Calculated properties

formula	symmetry	system	method	remark	result
gaseous InCl3(NHMe2)	-	name: trichloro(dimethylamine)indium	G0W0@ωB97X-D3(BJ)//ωB97X-D3(BJ)	not checked against measurements	electron binding energy of occupied level 8, numbered downward from the highest with degenerate levels taken together 15.5 eV; electron binding energy of occupied level 9, numbered downward from the highest with degenerate levels taken together 16.8 eV; electron binding energy of occupied level 10, numbered downward from the highest with degenerate levels taken together 17.5 eV; electron binding energy of occupied level 11, numbered downward from the highest with degenerate levels taken together 18.6 eV; electron binding energy of occupied level 12, numbered downward from the highest with degenerate levels taken together 22.6 eV; electron binding energy of occupied level 13, numbered downward from the highest with degenerate levels taken together 23.6 eV
adsorbate-free Mo(110)	-	band of the C-H stretch of CH3 bonded to three Mo (one mode per cell) at the reacting site after the step OMe* → O* + CH3* (earlier: OMe is adsorbed alone), 1.1 nm² per periodic cell	PBEsol	the product may have lower forms	mean bond length ⟨r⟩ of the stretching bonds 1.108 Å
F out-diffusion at Al-terminated Al$_{3}$Ti(110)	-	1.4 F/nm², most stable site at 2.15–5 Å depth → most stable site at depth ≤ 2.15 Å	RPBE + harmonic transition-state theory on rescaled rev-vdW-DF2 geometries and vibrations	not checked against measurements; almost no barrier, so only a formal rate	log₁₀ rate constant (s⁻¹) at 200 °C 12.8; log₁₀ rate constant (s⁻¹) at 300 °C 12.8; log₁₀ rate constant (s⁻¹) at 400 °C 12.8
bare Ge(100) slab with p(2×2) dimer buckling	-	Se atom (in HSe; bonded to H, and to Ge of the surface) of reacted H2Se (split into HSe (on Ge) and H (on Ge)), areal coverage of 0.78 per square nanometer	r²SCAN ΔSCF on r²SCAN+rVV10 geometries	its lab check passed, but had no case like this; its calibration, in a metal, may not carry over; other products may be lower	binding energy E$_{b}$ of the selenium 3d5/2 level with respect to the vacuum level of the surface without adsorbates (calibrated to one measured line) 59.04 eV
rutile TiO$_{2}$ with 1 Ti replaced by Mg and 1 by W in a supercell of 16 formula units	-	putative ground state (lowest found), stress-free, Fmm2, ideal rutile cell axes a ≤ b, single domain at 0 K, constant-strain (clamped) response	PBEsol	the same calculation in r2SCAN+rVV10 missed its lab check; a very soft mode makes the permittivity uncertain along one axis; functionals disagree over twofold along one direction; functionals disagree on how polar it is; the cell is polar, so this may be a frozen ferroelectric's response; undoped rutile TiO2 comes out much too soft	average static permittivity ⟨ε$_{s}$⟩ 600; static ε$_{r}$ (E ∥ a) 590; static permittivity in the b direction 590; ε$_{c}$(0) 610
product-complex minimum on the gas-phase potential energy surface for the protolysis CrO$_{2}$Cl$_{2}$ + N$_{2}$H$_{4}$ → CrO$_{2}$(NH$_{2}$NH)Cl + HCl	-	spin-zero state	ωB97M-V//ωB97X-D3(BJ)	not checked against measurements; spin-contaminated	enthalpy at 298 K with respect to the infinitely separated reactants -71.9 kJ/mol
TiSi2	Cmcm	interstitial Ar, another low site, Ar takes a site of Si and pushes that atom out, Ar next to 2 Ti and 7 Si, host Si displaced off the lattice sites, 0.69 Å from the nearest ideal Si site	r2SCAN	rough, from a coarse k-mesh	relaxation volume ΔV$_{rel}$ 33.1 Å^3
one adsorbed Ti atom on an Nb(110) substrate	-	-	r²SCAN+rVV10	this method missed its lab check on metal adatoms; functionals disagree on its spin	atomic adsorption energy with respect to the isolated atom (negative means binding) -4.190 eV
Ru(CH$_{2}$CHCHCH$_{2}$)(CO)$_{3}$* → Ru(CH$_{2}$CHCHCH)(CO)$_{3}$* + H* on Ru(0001) already carrying 7.5 × 10¹⁴ NH/cm²	-	slab cell with a surface area of 1.59 nm²	harmonic transition-state theory on rev-vdW-DF2	this method missed its lab check on clean surfaces' barriers; a ligand is bound by another atom than usual; the layer has a lower arrangement that the search missed; may be too fast, as any rise to the separated fragments isn't counted	200 °C forward rate constant, log10(k/s⁻¹) 9.6; 300 °C forward rate constant, log10(k/s⁻¹) 10.2; 400 °C forward rate constant, log10(k/s⁻¹) 10.5
AlN	P6$_{3}$mc	ordered alloy with C substituting for 1 of 8 Al atoms, wurtzite-derived Al$_{7}$CN$_{8}$ supercell, neutral, Cm, under [0001] uniaxial tension, remaining stresses fully relaxed	r2SCAN	the cell distorts with no load, and only one orientation of that was followed	ε$_{trans}$ (⊥ load, ⊥ [$\bar{1}$2$\bar{1}$0]) at ε$_{axial}$ = +1% -0.2 %; ε$_{trans}$ (⊥ load, ⊥ [$\bar{1}$2$\bar{1}$0]) at ε$_{axial}$ = +2.5% -0.6 %; ε$_{trans}$ (⊥ load, ⊥ [$\bar{1}$2$\bar{1}$0]) at ε$_{axial}$ = +5% -1.0 %; ε$_{trans}$ (⊥ load, ⊥ [$\bar{1}$2$\bar{1}$0]) at ε$_{axial}$ = +7.5% -1.4 %; ε$_{trans}$ (⊥ load, ⊥ [$\bar{1}$2$\bar{1}$0]) at ε$_{axial}$ = +10% -1.7 %; ε$_{trans}$ (⊥ load, ⊥ [$\bar{1}$2$\bar{1}$0]) at ε$_{axial}$ = +12.5% -1.8 %
orthorhombic Hf0.5Zr0.5O2 between TiN(111) electrodes	-	O atom (bonded to 2 Hf at 2.08 to 2.12 Å, 1 Zr at 2.40 Å and 1 La at 2.44 Å; bonded to the added La; 4.1 Å into the orthorhombic Hf0.5Zr0.5O2 from the electrode's outer plane that the polarization points towards) at La on Zr's site (2.5 Å into the orthorhombic Hf0.5Zr0.5O2 from the electrode's outer plane that the polarization points towards) in a stack	r2SCAN	one small model of the interface; the stack's own moments are left out	Bader charge on O in the ground state -1.38 e
isolated Zn(ads) at step B (triangular microfacet) of Ir(111)	-	-	transition-state theory on PBEsol with r²SCAN+rVV10's prefactor	the same calculation in r2SCAN+rVV10 missed its lab check on barriers	terrace hopping rate per path at 25 °C 6e+09 s⁻¹; terrace hopping rate per path at 100 °C 2e+10 s⁻¹; terrace hopping rate per path at 250 °C 7.6e+10 s⁻¹
HfH(NH$_{2}$)Cl(ads) → HfHCl(ads) + NH$_{2}$(ads) on mixed-terminated (Hf/N) HfN(100)	-	-	rev-vdW-DF2	this method puts whole depositions too far uphill	ΔE$_{r}$ (each adsorbed species calculated separately) 0.81 eV
monoclinic ZrO$_{2}$	P2$_{1}$/c	pair made of scandium incorporated on the zirconium sublattice and hydrogen in an interstitial position (Sc$_{\mathrm{Zr}}$–H$_{\mathrm{i}}$), charge +1, spin 1/2, about C1 symmetry, nucleus: O with 3 Zr at 2.06 to 2.17 Å, 2.8 Å from the atom with the most spin	r²SCAN on HSE06 geometries	a lower, rearranged state exists; in a test radical the isotropic part was over 25% off the all-electron value	Fermi contact hyperfine coupling a$_{iso}$ of ¹⁷O -5.94 MHz; A$_{dip}$(¹⁷O) (A∥ = A$_{iso}$ + 2A_dip) -6.45 MHz
amorphous indium gallium oxide with an atomic In:Ga ratio of 1:2	-	O atom (neighbours Ga at 1.86 Å (which has 5 O), In at 2.09 Å (5 O), In at 2.10 Å (5 O)), defect-free, melt-quenched sample 3, broadened by 1 eV, energy scale aligned to the experimental peak of ZnO	LAK with a full core hole on r²SCAN geometries	not checked against measurements; a learned potential made the glass	oxygen K-edge photoabsorption cross section at peak 1 of 5 0.77 Mb; peak absorption cross section at the oxygen K edge (2nd peak out of 5) 1.00 Mb; oxygen K-edge X-ray absorption cross section at peak 3 of 5 0.68 Mb; O K-edge absorption cross section at the 4th of 5 peaks 0.47 Mb; O K-edge absorption cross section at the 5th of 5 peaks 0.38 Mb
α-cristobalite SiO2(101) with 4.9 single silanols per nm²	-	band of the bend of CH bonded to two C and Ru (mixed with the C-C stretch of CH bonded to two C and Ru; the highest in wavenumber of 5 such; 2 modes per cell) at the reacting site before the step O-Ru(C5H5)* + H2O + H2O → O-Ru(OH)* + CpH + H2O (earlier: RuCp2 binds at O-H and loses Cp as CpH), 1.6 nm² cell	PBEsol	such values missed their lab check in r2SCAN+rVV10	harmonic band position averaged over modes with intensities as weights 1378 1/cm
monoclinic (P21/c) Hf0.5Zr0.5O2 with K on 6.25% of the cation sites and compensating vacancies on 4.69% of the O sites	-	stress-free, one quasi-random Hf15Zr15K2O61 cell	PBEsol	not checked against measurements	orientationally averaged ε$_{∞}$ 4.94
bare TiN(100)	-	surface Ti atom (bonded to 5 N, and to Cl of the adsorbate; 0.1 Å below the adsorbate-free surface's top heavy atom) beside the adsorbed product of the step AlMe2Cl → AlMeCl* + Me*, coverage 0.86 per nm²	r²SCAN ΔSCF on r²SCAN+rVV10 geometries	its lab check passed, but had no case like this; the program warned about the relaxation's electronic state; its calibration, in a metal, may not carry over; the product may have lower forms	Ti 2p3/2 BE (vs. E$_{F}$, one-point calibration to experiment) 454.87 eV
otherwise bare GaSb(110)	-	reaction Ga(CH3)2* → GaCH3* + CH3(g) (desorption of a radical) at a surface Sb atom, in-plane supercell area 1.58 nm²	HSE06-D3(BJ)//r²SCAN+rVV10	not checked against measurements; includes a rearrangement of the surface	desorption reaction energy 2.71 eV
amorphous SiO_x (x = 1.75) in a supercell of composition Si$_{40}$O$_{70}$	-	reaction Si-Si + HCl → Si-Cl + H-Si of one molecule with one Si-Si bond, low-product site with a 2.3 Å Si–Si bond, target Si bound to 3 O and 1 Si, leaving Si bound to 3 O and 1 Si inclined at 110°, 110° and 111° to the bond	PBE0-D3(BJ) on r²SCAN+rVV10 geometries	not checked against measurements; the glass is a bond-switching model	energy of the pre-reaction complex relative to the gas-phase molecule and the bare glass -0.43 eV
gaseous Al(OH)(Me-amd)2⁺	-	doublet, cation of: bis(N,N'-dimethylacetamidinato)(hydroxo)aluminium	ωB97X-D3(BJ)	-	charge on the Al atom from Hirshfeld population analysis (HPA) 0.53 e; sum of Hirshfeld atomic charges over the OH ligand -0.26 e; least positive Hirshfeld charge on one N,N'-dimethylacetamidinato ligand 0.06 e; most positive Hirshfeld charge on one N,N'-dimethylacetamidinato ligand 0.67 e; Hirshfeld N$_{α}$ − N$_{β}$ for the Al atom 0.02; integrated spin density on the OH ligand (Hirshfeld partitioning) 0.01
amorphous indium zinc oxide with an atomic In:Zn ratio of 1:5	-	O atom (bonded to 1 In and 3 Zn at 1.89 to 2.19 Å), no defects, quench #6	r2SCAN	such values missed their lab check; a learned potential made the glass	¹⁷O C_Q 2.34 MHz; asymmetry parameter of the nuclear quadrupole interaction 0.53
a-In–Ga–Zn–O with cation ratio In:Ga:Zn = 2:3:1	-	Ga atom (bonded to 4 O; to 5 O without the defect; 2.30 Å from the defect) at an O vacancy holding two H (charge +2; as one H on metal and a hydroxyl; the missing O was bonded to 1 In, 2 Ga and 1 Zn; nearest metals Ga at 1.8 Å, Ga at 2.3 Å, In at 2.4 Å, Zn at 2.8 Å and Ga at 3.4 Å)	r2SCAN	not checked against measurements; a learned potential made the glass; without the cell's charged background, about 0.2 eV higher per unit of positive charge; with the core hole its sign may differ	Ga 1s BE shift (initial state only) vs. mean Ga BE of the defect-free film 0.62 eV; initial-state ΔBE(Ga 1s) vs. the same atom without the defect 0.38 eV
the reaction CH3C* → CH3* + C* on Al/Ru-terminated RuAl(110)	-	-	RPBE//rev-vdW-DF2	-	barrier height from the adsorbed reactant to the transition state 1.75 eV